With r2SCAN+rVV10, we obtain for 1,2,4-triazole adsorbed on bare W(110) (molecularly adsorbed at 0.88 per nm²) a shortest adsorbate–surface C–W distance of 2.38 Å, a shortest adsorbate–surface N–W distance of 2.11 Å, a largest change in C-N bond length on adsorption of 0.153 Å, a largest change in N-N bond length on adsorption of 0.113 Å and a largest change in C-H bond length on adsorption of 0.023 Å.